Simulation summary

At the the Bethe-Salpeter equation (on r²SCAN's bands) level, orthorhombic NaSi<sub>2</sub>N<sub>3</sub> (space group Cmc2<sub>1</sub>, orthorhombic) shows a BSE binding energy of the lowest singlet exciton of 0.367 eV and an energy of the first non-dark singlet exciton relative to the lowest singlet of 0.000 meV. At the PBEsol+DMFT at 600 K with no U on the anions, paramagnetic, at long wavelengths level, monoclinic FeV<sub>2</sub>O<sub>6</sub> (space group C2/c, monoclinic) shows a zero-frequency electronic refractive index n(0) within DMFT of 2.416. Experimentally, Mn2GeO4 (Pnma) has a density of 4.79 g/cm³ (α, olivine type, X-ray density). At the r²SCAN+U level, orthorhombic manganese(II) orthogermanate (Mn<sub>2</sub>GeO<sub>4</sub>) (space group Pnma, orthorhombic) shows a mass per unit volume of 4.78 g cm⁻³ and an energy relative to competing phases of -23 meV/atom. At the DFT-r2SCAN level, hexagonal Y<sub>2</sub>InS (space group P6<sub>3</sub>/mmc, hexagonal) shows a shear modulus G of 40 GPa and a tensile modulus of 102 GPa. At the DFT-PBEsol level, bismuth ruthenium oxide pyrochlore (wavelength: 633, thickness: 10) shows a polarised reflectance contrast ΔR at 633 nm of 0 points, a spectrally averaged (400–700 nm) volume-normalised absorption of a small nanosphere in water of 19.3 μm² per μm³, a spectrally averaged (700–1350 nm) volume-normalised absorption of a small nanosphere in water of 14.74 μm² per μm³ and a ⟨ε<sub>2</sub>^inter⟩ (λ = 800–2500 nm) of 36.3. According to DFT-r2SCAN, CeHf3O8 (space group P1) has a fraction of the positive contribution to thermal expansion canceled by modes with negative Grüneisen parameters at 300 K (r2SCAN) of 0.00 %, a r2SCAN full-QHA average linear CTE at 300 K of 7.9 ×10⁻⁶ K⁻¹, a largest principal thermal expansion coefficient at 300 K calculated with r2SCAN of 10.6 ×10⁻⁶ K⁻¹, a lowest principal thermal expansivity at 300 K from r²SCAN of 4.8 ×10⁻⁶ K⁻¹, a thermal expansion coefficient along the axis of lowest expansion at 300 K calculated with r2SCAN of 4.8 ×10⁻⁶ K⁻¹ and a range of linear CTE across the three axes (r2SCAN, 300 K) of 5.77 ×10⁻⁶ K⁻¹. At the DFT-r2SCAN level, tetragonal MnNi<sub>2</sub>In<sub>4</sub> (space group P4/mmm, tetragonal) shows a net spin moment of 0.00 Bohr magnetons per atom. At the r²SCAN+U level, Ba2V2O7 (space group P-1) shows a mass per unit volume of 4.50 g cm⁻³ and an energy relative to competing phases of -19 meV/atom. At the Boltzmann equation in r²SCAN level, Ge3P4 (space group P-43m) shows a proportion of κ<sub>L</sub> due to wave-like phonon tunnelling at 300 K (Boltzmann equation, r2SCAN) of 0.46 %, a ratio of maximum to minimum directional lattice thermal conductivity at 300 K from the Boltzmann transport equation with the r2SCAN functional of 1.00, a κ<sub>lat</sub> along the lowest-conductivity axis (T = 300 K, BTE, r²SCAN) of 24.62 W/mK, a ⟨Γ/ω⟩ (phonon BTE, r2SCAN, 300 K) of 0.28 % and a mean phonon thermal conductivity at 300 K calculated with the r2SCAN functional of 24.62 W/mK. At the DFT-r2SCAN level, orthorhombic Sc<sub>3</sub>Co<sub>2</sub>Si<sub>3</sub> (space group Cmcm, orthorhombic) (remark: the magnetic order is undecided) shows a net spin moment of 0.00 Bohr magnetons per atom. According to a thermal average over PBEsol's bands (fitted to HSE06's), zinc metagermanate ilmenite has an electron conductivity effective mass (HSE06) of 0.274 m0. At the DFT-r2SCAN level, the tetragonal Hf<sub>6</sub>Sn<sub>2</sub>O(100) surface (space group P4/mnc, tetragonal) shows a surface energy γ of 1.64 J/m^2. According to DFT-r2SCAN, monoclinic Ba<sub>3</sub>In<sub>3</sub>N<sub>5</sub> (space group C2/c, monoclinic) has a compression modulus of 66 GPa. At the DFT-r2SCAN level, the triclinic ErMoO<sub>4</sub>Br(01-1) surface (space group P-1, triclinic) shows a surface energy γ of 0.46 J/m^2. At the DFT-HSE06 level, tetragonal ordered Ga<sub>0.5</sub>Al<sub>0.5</sub>Sb (space group I-42d, tetragonal) shows a calculated smallest valence-to-conduction band separation at the same k-point of 1.48 eV. At the r²SCAN+rVV10 level, TaPaO₅ (space group C2/c, No. 15) shows a compression modulus of 210 GPa.